## B on Si's site near the interface of pseudomorphic Si0.75Ge0.25 on Si(001), 0.7 Å into the Si0.75Ge0.25 from interface 1
HSE06 hybrid DFT results
remark: one site in one model; shallow levels aren't counted
stable charge state across the Si0.75Ge0.25 band gap: -1 e

## O_i near the SiO2/Si0.75Ge0.25(001) interface, Si0.75Ge0.25 strained to Si, 0.8 Å deep in Si0.75Ge0.25 from interface 2, bonded to 2 Si in the 0 charge state and to 2 Si in the -2 state
TASK results
remark: one site in one model; shallow levels aren't counted
stable charge state across the Si0.75Ge0.25 band gap: 0.00 e